DFT results

Calculations on AuSb2 (space group Fm-3m, no. 225) (lattice parameters set to AuAl2 values) with PET-OMAD-S (machine-learned potential) yield a lowest zone-centre optic mode frequency (negative when imaginary) of 198.6 1/cm.
With r2SCAN meta-GGA, we obtain for Sc2Rh4ZnAl (space group P4/mmm) an average volume per atom of 14.8 A^3/atom.
With r2SCAN meta-GGA, we obtain for BaSiCl6 (space group Fm-3m, no. 225) an average volume per atom of 36.3 A^3/atom.
Calculations on La3Te2S2 (space group C2/m) with r2SCAN meta-GGA yield an average La-site bond length (6 nearest neighbors) of 3.069 angstrom.
With PBEsol+DMFT, we obtain for NbGe7C8 (space group P3m1, no. 156) (lattice parameters set to NbSi7C8 values) a maximum long-time d-shell magnetic moment in the paramagnetic phase of 0.110 μ_B, a maximum equal-time d-shell moment of 1.629 μ_B and a QP mass enhancement of 1.065.
With GFN1-xTB (tight binding), we obtain for Ga2AlAs3 (space group I-4m2, no. 119) ((001) biaxial strain, ε∥ = +2.4%, ε⊥ = 0) an energy difference ΔE with respect to the unstrained lattice of 9.921 meV atom⁻¹ and an average of the two in-plane principal stresses (tension taken as positive) of 2.717 GPa.
Calculations on TaAg5Zn4 (space group P4/mmm, no. 123) with MACE-MPA-0 (machine-learned potential) yield an average volume per atom of 16.3 A^3/atom.
With DFT (PBEsol), we obtain for HgMgTe2 (space group P3m1) a lowest zone-centre optic mode frequency (negative when imaginary) of 25.59 1/cm, a photon energy at which the absorption coefficient reaches 10 μm⁻¹ of 1.944 eV, an optical reflectance for 589 nm light of 30.03 %, a n(589 nm) of 3.329, a k at 589 nm of 0.540 and a n(193 nm) of 1.308.